DFT results

baddeleyite-type hafnium(IV) oxide, As-on-O substitution (As_{O}), on the O site with 4 Hf neighbours at a mean 2.20 Å, net spin 0 μB at charge +3 and 1 μB at charge +2, in a metastable form at charge +2
functional: DD-r²SCAN
remark: it has rearranged away from the named sites; one charge is never the lowest (negative U)
mass-weighted displacement ΔQ between the charge states (+3/+2): 4.33 amu^½ Å
largest displacement of an atom between the charge states (+3/+2): 0.38 Å

single Ru adatom on one layer of pseudomorphic Co on Cu(100)
functional: transition-state theory on r²SCAN+rVV10 with PBEsol's prefactor
remark: not checked against measurements; the adatom is metastable, as it's lower once it enters or rearranges the surface; the added element's arrangement is assumed; the prefactor is assumed, and may be tenfold off
rate per path of exchange with a surface atom (25 °C): 4.4e-08 s⁻¹
rate per path of exchange with a surface atom (100 °C): 0.00042 s⁻¹
rate per path of exchange with a surface atom (250 °C): 14 s⁻¹
rate per path of exchange with a surface atom (400 °C): 4600 s⁻¹

reaction [HfCl₂(OH)₂(H₂O)₂] + Cl⁻ + H⁺ ⇌ [HfCl₃(OH)(H₂O)₂] + H₂O in aqueous solution
functional: PBE0-D3(BJ)/SMD//B3LYP-D4 with 12 explicit outer waters
remark: not checked against measurements, and ωB97M-V/SMD's mean absolute error on binding constants is 1.8 log units
log10 of the equilibrium constant at 25 °C: -0.9

the gas-phase abstraction SiCl4 + CH3 → SiCl3 + CH3Cl
functional: ωB97X-D3(BJ)
Si-Cl distance (reacting bond in the first reactant): 2.02 Å
Si-Cl Mayer bond order (reacting bond in the first reactant): 1.25
Hirshfeld charge on the Si in the first reactant: 0.34 e

the gas-phase dissociative electron attachment e⁻ + BCl2(NEtMe) → BCl2⁻ + NEtMe
functional: r²SCAN-D4//ωB97X-D3(BJ)
remark: not checked against measurements
thermochemical threshold energy at 0 K: 3.84 eV

pseudomorphic Re on Rh(100), 1 monolayer
functional: r²SCAN+rVV10
work function: 5.43 eV
shortest distance from the first layer to substrate Rh: 2.63 Å
Bader charge per atom of the first layer: 0.18 e
magnitude of the top layer's Hirshfeld spin moment per atom: 0.00 μB
top layer's d-band centre relative to the Fermi level: -0.97 eV

Li1 Pt1 (space group P-6m2, no. 187)
functional: PBEsol + Boltzmann transport
remark: the same calculation in r2SCAN missed its lab check
phonon-limited resistivity at 373 K (along a): 4.43 μΩ cm
phonon-limited resistivity at 373 K (along c): 14.3 μΩ cm
phonon-limited resistivity at 373 K (averaged over directions): 5.76 μΩ cm

rock-salt MgO with 2 Be for Mg in 16 formula units, one quasi-random cell, (001) film at -1% biaxial strain, space group P1, pseudocubic axes a ≤ b
functional: r²SCAN+rVV10
remark: not checked against measurements
lattice constant a: 4.122 Å
lattice constant b: 4.137 Å
lattice constant c: 4.190 Å
volume per formula unit: 17.86 Å³
largest deviation of a cell angle from 90°: 0.6 degrees

the reaction Ir(C2H4)2* → Ir(C2H4)* + C2H4* on Si-terminated IrSi(011) (axes b < a < c)
functional: RPBE//rev-vdW-DF2
remark: only an estimate, as no saddle converged
activation barrier from the adsorbed reactant: 0.98 eV

the gas-phase reaction MoF6 + SiH4 → MoHF5 + SiH3F
functional: transition-state theory on ωB97M(2)//PBE0-D3(BJ)
remark: not checked against measurements
log10 of the rate per molecule in s⁻¹ under 100 Pa of the co-reactant (200 °C): -8.1
log10 of the rate per molecule in s⁻¹ under 100 Pa of the co-reactant (300 °C): -6.2
log10 of the rate per molecule in s⁻¹ under 100 Pa of the co-reactant (400 °C): -4.8

romarchite (tin(II) oxide), vanadium-on-Sn substitution
functional: r²SCAN+rVV10
Bader charge of the V atom (defect charge +1): 1.70 e
Bader charge of the V atom (defect charge 0): 1.42 e

clean (110) surface of tungsten, MoCl5 adsorbed on a full inhibitor layer of pyridine (bound by pyridine → C5H4N* + ½ H2; 4.7 per nm²), less one molecule per cell,, 1.48 nm² cell, gas at 10 Pa
functional: transition-state theory on rev-vdW-DF2//r²SCAN+rVV10
remark: not checked against measurements; the inhibitors move aside, over an unknown barrier; with estimated vibrations
log10 of the equilibrium fractional coverage by the intact molecule, ignoring reactions (400 °C): 0.0

hydrogen-passivated silicon (111) surface, reaction SiCl2(g) + H* → SiHCl2* (insertion in a surface bond) at a surface Si atom, 1.15 nm² cell
functional: r²SCAN+rVV10
length of the new Si-Si bond in the product: 2.36 Å
length of the new Si-H bond in the product: 1.48 Å

host O atom near the interface of a-Al₂O₃ on a-In₃GaZn₂O₈, 3.9 Å into the amorphous In3GaZn2O8 from interface 1, total charge +1, reaction: O-H → H on another O, sought towards the channel's middle
functional: HSE06 + transition-state theory with a kT/h prefactor
remark: one path at one site in one model; may include a change elsewhere in the stack; more than one step, with one saddle converged; not checked against measurements
log10 of the zero-point-corrected forward rate per second (at 125 °C): 5.2
log10 of the zero-point-corrected forward rate per second (at 400 °C): 8.6

gas-phase dissociative ionization e⁻ + SiPh(OMe) → SiPh⁺ + OCH3 + 2 e⁻
functional: r²SCAN-D4//ωB97X-D3(BJ)
remark: not checked against measurements
thermochemical threshold energy at 0 K: 11.07 eV

In-Ga-Zn oxide (amorphous, 3:1:2 metal atomic ratio), In atom (bonded to 6 O; 3.82 Å from the defect) at interstitial H (charge -1; as H on metal; nearest metals Ga at 1.8 Å, In at 1.8 Å, Zn at 2.9 Å, In at 3.0 Å and In at 3.3 Å)
functional: DFT (r2SCAN)
remark: such values missed their lab check, which had only other elements; a learned potential made the glass; usually not the lowest form at this charge
quadrupole coupling C_Q of ¹¹⁵In: 182 MHz
field-gradient asymmetry η: 0.85

reaction Ir(Me-amd)(CO)2* + O* → Ir(CO)2* + CH3NC(CH3)(O)NCH3* on Ir(111), Me-amd: N,N'-dimethylacetamidinate
functional: harmonic transition-state theory on rev-vdW-DF2
remark: this method missed its lab check on barriers; only an estimate, as no saddle converged; further bonds break past the saddle
log10 of the forward rate constant in s⁻¹ (200 °C, per site at unit coverages): -3.7
log10 of the forward rate constant in s⁻¹ (300 °C, per site at unit coverages): -1.1
log10 of the forward rate constant in s⁻¹ (400 °C, per site at unit coverages): 0.7
log10 of the backward rate constant in s⁻¹ (300 °C, per site at unit coverages): 6.9

gas-phase dissociative ionization e⁻ + GeH2(NMe2) → GeH2 + NMe2⁺ + 2 e⁻
functional: r²SCAN-D4//ωB97X-D3(BJ)
remark: not checked against measurements; a ground state's spin is unsure; the ion is taken intact, though it has a lower isomer
thermochemical threshold energy at 0 K: 10.77 eV

gaseous GeF2Br2, name: dibromodifluorogermane
functional: ωB97M-V without VV10//ωB97X-D3(BJ)
dipole moment: 1.72 D

amorphous Ga2O3, O atom (of a hydroxyl; neighbours Ga at 1.86 Å (which has 4 O), Ga at 1.96 Å (5 O); H at 0.994 Å; 0.99 Å from the defect) at interstitial H (charge +1; as a hydroxyl; nearest metals Ga at 2.4 Å, Ga at 2.5 Å, Ga at 2.6 Å, Ga at 2.7 Å and Ga at 3.2 Å)
functional: r²SCAN with half a core hole
remark: such values missed their lab check; a learned potential made the glass
shift of the onset of the O K-edge absorption (relative to the same atom without the defect): 1.50 eV
shift of the centroid of the O K-edge absorption (relative to the same atom without the defect): 1.34 eV

amorphous layers of HfO₂ and SiO₂ between TiN(001) contacts with 1.7 × 10¹⁴ cm⁻² of additional oxygen, mean line of the regular Si atoms 3 to 5.5 Å from the metal in the amorphous SiO2 in a stack
functional: r²SCAN ΔSCF
remark: one small model of the interface; the oxide's binding energies are probably too high
core-level Si 2p binding energy (from the Fermi level, calibrated to one measured line): 103.44 eV

the gas-phase reaction CH3N(CH3)CHO → CH3N(CH2)CHO + H
functional: a collision-limit estimate on ωB97M-V//PBE0-D3(BJ) with Lindemann falloff
remark: not checked against measurements
log10 of an upper bound on the rate constant in s⁻¹ (300 °C, in 100 Pa of N2): -18.6

In-Ga-Zn oxide (amorphous, 1:1:4 metal atomic ratio), Zn atom (bonded to 4 O; 3.80 Å from the defect) at an O vacancy (charge 0; the missing O was bonded to 1 Ga and 2 Zn; nearest metals Ga at 1.5 Å, Zn at 1.7 Å, Zn at 1.7 Å, Zn at 3.4 Å and Zn at 3.4 Å)
functional: DFT (r2SCAN)
remark: such values missed their lab check; a learned potential made the glass
quadrupole coupling C_Q of ⁶⁷Zn: 20.7 MHz
field-gradient asymmetry η: 0.32

gaseous MoMe(CO)2⁺, triplet, cation of: dicarbonyl(methyl)molybdenum
functional: ωB97X-D3(BJ)
shortest Mo-C distance (center to ligand): 2.007 Å
longest Mo-C distance (center to ligand): 2.035 Å
smallest C-Mo-C angle: 88 degrees
largest C-Mo-C angle: 98 degrees

an adatom of Pt on free-standing monolayer arsenene (buckled honeycomb)
functional: r²SCAN+rVV10
most stable charge with Fermi level in mid gap: 0.00 e

Al segregated at the Σ9 (221)[1-10] symmetric tilt grain boundary in bcc Mo, one solute atom per 0.89 nm²
functional: RPBE
remark: only its sign in r2SCAN was checked against measurements
Rice-Wang change in the work of separation per solute atom (negative if embrittling) (solute at its most stable site on either fracture surface): -0.43 eV

AlN(0001) with every outermost Al singly capped (NH₂:NH₃ = 3:1), following NH₂ → Br ligand exchange at 3.0 nm⁻², reaction NH2(surface) + HBr(g) → Br(surface) + NH3(g), 1.00 nm² cell
functional: HSE06//r²SCAN+rVV10
remark: not checked against measurements; a rebuilt layer, which a real surface needn't reach; the polar slab has an unscreened field
mean reaction energy (from zero up to this coverage): -0.94 eV
mean reaction energy (from 1.0 per nm² up to this coverage): -0.96 eV

h-boron nitride (space group P6₃/mmc, no. 194), P interstitial (Pᵢ)
functional: r²SCAN+rVV10
Bader charge of the P atom (defect charge +3): 1.91 e
Bader charge of the P atom (defect charge +2): 1.17 e
Bader charge of the P atom (defect charge +1): 0.54 e
Bader charge of the P atom (defect charge 0): 0.12 e
Bader charge of the P atom (defect charge -1): -0.23 e
Bader charge of the P atom (defect charge -2): -0.68 e

O in place of one Mo atom 4.1 Å below the Si-terminated Mo3Si(110) surface, O relaxes off the site
functional: RPBE on rescaled rev-vdW-DF2 geometries
remark: the same calculation in rev-vdW-DF2 missed its lab check on pure metals
substitution energy (O taken from gaseous H2O minus H2, Mo returned to solid Mo): 3.19 eV

the gas-phase addition WO2Cl2 + SiH2Cl2 → WO(SiH2ClO)Cl3
functional: ωB97M-V//ωB97X-D3(BJ)
remark: not checked against measurements
activation enthalpy at 298 K (from separated reactants, singlet path): 44.4 kJ/mol

GaN (space group P63mc), wurtzite structure, under a constant hydrostatic pressure of 8 GPa
functional: RPBE
lattice constant a: 3.197 Å
lattice constant c: 5.207 Å

amorphous oxide of In and Ga in the atomic ratio 1:1, O atom (neighbours Ga at 1.82 Å (which has 4 O), In at 2.08 Å (5 O), In at 2.15 Å (6 O)), defect-free, quenched sample 1, 1 eV broadening, energy scale calibrated to ZnO's measured peak
functional: r²SCAN with half a core hole
remark: such values missed their lab check; a learned potential made the glass
onset of the O K-edge absorption (where the cross-section reaches 0.25 Mb): 531.85 eV
centroid of the O K-edge absorption (over 528 to 548 eV): 539.04 eV
peak energy of the O K-edge absorption (1st of 5 peaks): 533.9 eV
peak energy of the O K-edge absorption (2nd of 5 peaks): 536.4 eV
peak energy of the O K-edge absorption (3rd of 5 peaks): 538.3 eV
peak energy of the O K-edge absorption (4th of 5 peaks): 541.7 eV